Calculated properties

## tetragonal lead gallium aluminum oxide PbGaAlO₄ (P4/nbm)
B3LYP results
remark: without LO-TO splitting
top zone-centre optical mode: 783 cm⁻¹

## InAl2PAs2 (P3m1), +2% uniaxial strain along [0001]
PBEsol results
remark: without LO-TO splitting
top zone-centre optical mode: 402 cm⁻¹

## rhombohedral thorium osmium hydride ThOsH₆ (R3̄m), P = 6 GPa
PBEsol results
mean atomic volume: 8 Å³/atom

## rhombohedral GePb₈C (R3m)
HSE12 results
mean atomic volume: 35 Å³/atom